First-principles data

We ran MS0 on a titanium-for-palladium substitution in pyrite-type PdN2 (1 in every 16 substituted) (remark: doubtful: it includes the strain energy of another functional's geometry) and found that its substitution energy is -2.98 eV.
We ran r2SCAN+SOC on a neutral magnesium vacancy in La7Mg in Fm-3m (supercell size: 32 atoms) and found that its density of states within about 0.4 eV of the Fermi level is 1.381 states/eV per atom.
When the SnAu9 (100) surface in C2/m (9.3 Å slab) is calculated with LDA, the work function is 5.04 eV.
We ran r²SCAN on the Co3Fe2Ge (10-10) surface in P-3m1 (10.3 Å slab) and found that its net moment is 1.79 μB per atom.
We ran rVV10 on Pd substituting for Zr in 1T-ZrTe2 in P-3m1 (1 in 9) and found that its density of states within about 0.4 eV of the Fermi level is 0.394 states/eV per atom.
We ran HSE06 on AlHf3N in Cmcm and found that its density of states within about 0.4 eV of the Fermi level is 0.381 states/eV per atom.
When a molybdenum-for-titanium substitution in Cu4Ti in I4/m (1 in every 6 substituted) is calculated with PBEsol (remark: doubtful: it relaxed to a cell whose proportions differ from the given one's by over 8%), the density of states within about 0.4 eV of the Fermi level is 0.602 states/eV per atom.
When Cu4Mg2TiSnS2Te6 in Cm is calculated with r²SCAN, the energy of formation is -0.55 eV per atom.